Computed values

When the complex formed by Al substituting for Ti and Ga substituting for Ti in rutile TiO<sub>2</sub> in P4<sub>2</sub>/mnm (charge -2, atom: O with 1 Ti at 1.85 Å, 1 Al at 1.89 Å and 1 Ga at 1.97 Å, 1.9 Å from the defect) is calculated with r²SCAN, the net Bader charge on O in the ground state is -1.29 e and the change in O Bader charge relative to the perfect crystal is -0.12 e.

We ran r²SCAN on O_S at the (111) intrinsic stacking fault in cubic ZnS in F-43m (q = 0) and found that its net atomic charge of O from Bader analysis, site nearest the fault plane is -1.27 e, its d<sub>min</sub>(O–X) at the site nearest the fault plane, X = any neighboring atom is 2.053 Å, its Bader charge of O far from the fault is -1.27 e, its O nearest-neighbour distance far from the fault plane is 2.052 Å and its defect relaxation volume away from the fault, in the bulk-like region is -18.9 Å^3.

When an O atom (bonded to 3 Pt of the surface) of adsorbed atomic O on pristine platinum (111) substrate (adsorbed at a surface density of 0.94 × 10¹⁴ per cm²) is calculated with r²SCAN on r²SCAN+rVV10 geometries, the O Bader charge (ground state) is -0.71 e, the Bader charge of O with the core hole (hole charge included) is -0.60 e and the Bader electron gain ΔN of the adsorbate in response to core ionization (overestimates the transferred charge) is 0.89.

When an O atom (bonded to O) of intact adsorbed O2 on pristine tungsten (110) substrate (adsorbed at a surface density of 0.88 × 10¹⁴ per cm²) is calculated with r²SCAN on r²SCAN+rVV10 geometries (remark: at best metastable, as a reacted form is lower), the O Bader charge (ground state) is -0.19 e, the Bader charge of O with the core hole (hole charge included) is -0.15 e and the Bader electron gain ΔN of the adsorbate in response to core ionization (overestimates the transferred charge) is 0.84.

We ran r²SCAN on r²SCAN+rVV10 geometries on an O atom (bonded to 2 Si of the surface) of reacted N2O (split into N2 (with no bond to the surface) and O (on Si)) on Si0.5Ge0.5(100), with OH on each dimer's Si and H on its Ge, on alternate sides of the row (coverage 0.82 per nm²) (remark: one random arrangement of the alloy; other products may be lower) and found that its O Bader charge (ground state) is -1.64 e, its Bader charge of O with the core hole (hole charge included) is -0.97 e and its Bader electron gain ΔN of the adsorbate in response to core ionization (overestimates the transferred charge) is 0.32.

When an O atom (bonded to C, and to Zn of the surface; accepting an H bond from O) of intact adsorbed hexafluoroacetylacetone (enol) on fluorinated wurtzite ZnO(10-10) with 11.9 F per nm² (adsorbed at a surface density of 0.75 × 10¹⁴ per cm²) is calculated with r²SCAN on r²SCAN+rVV10 geometries (remark: the surface is metastable, as it has a lower form; at best metastable, as a reacted form is lower; a bond of the surface opens; less sure, as electrons probably drifted into a level that the hole pulls down), the Bader charge of O with the core hole (hole charge included) is -0.72 e and the Bader electron gain ΔN of the adsorbate in response to core ionization (overestimates the transferred charge) is 0.17.

When an O atom (in C6O6W; bonded to C, and to 2 Hf of the surface) of reacted W(CO)6 (turned into C6H2NO6W (with NH2 from the slab, on Hf)) on aminated monoclinic HfO<sub>2</sub>(001) (bridging NH<sub>2</sub>: 3.8 nm⁻², bridging OH: 3.8 nm⁻²) (adsorbed at a surface density of 0.95 × 10¹⁴ per cm²) is calculated with r²SCAN on r²SCAN+rVV10 geometries (remark: the surface is metastable, as it has a lower form; other products may be lower), the O Bader charge (ground state) is -1.28 e, the Bader charge of O with the core hole (hole charge included) is -0.77 e and the Bader electron gain ΔN of the adsorbate in response to core ionization (overestimates the transferred charge) is 0.30.

When an O atom (bonded to 4 Hf at 2.03 to 2.81 Å; 3.4 Å from the defect's centre; 4.5 Å into the amorphous HfO2 from the electrode's outer plane) at N on O's site (1.6 Å into the amorphous HfO2 from the electrode's outer plane) in a stack of amorphous HfO2 between Ti3AlC(001) electrodes is calculated with r²SCAN (remark: one small model of the interface; the stack's own moments are left out), the O Bader charge (ground state) is -1.34 e and the number of extra electrons on the core-ionised atom in bands within approximately 1 eV of the Fermi level is 0.00.